Calculated properties

Task: estimate the r2SCAN meta-GGA result for NaCa3Hf4N8 in R-3m (remark: the magnetic order is undecided).
Answer: net spin moment 0.04 Bohr magnetons per atom

Q: What does r2SCAN meta-GGA give for WSi2P4 in P6_3/mmc?
A: The shear modulus G is 29 GPa and the elastic modulus (E) is 71 GPa.

Q: What does DFT-LDA give for ScTe2 in P-3m1?
A: The K0 is 37 GPa.

Q: What does r2SCAN meta-GGA give for RbLa4As2Te3 in R-3m?
A: The mean atomic volume is 34.8 A^3/atom.